Computed values

Calculations on the band of the antisymmetric C-H stretch of CH3 bonded to In (4 modes per cell) at the reacting site after the step Hf-O-H* + InMe3 → Hf-O-InMe2* + CH4 (earlier: HfCl4 binds at O-H and loses Cl as HCl, then H2O replaces the grafted group's Cl with OH, releasing HCl (three times)) on α-cristobalite SiO2(101) with 4.9 single silanols per nm² (1.6 nm² cell) with rev-vdW-DF2 (remark: the product may have lower forms) yield a mean length of the stretching bonds of 1.099 Å.